Calculated properties

When GdBiS3 in #62 is calculated with r2SCAN meta-GGA, the bulk modulus K is 45 GPa.

We ran r2SCAN meta-GGA on KAlSiO4 in P31c and found that its high-frequency dielectric constant ε∞ (r2SCAN) is 2.37.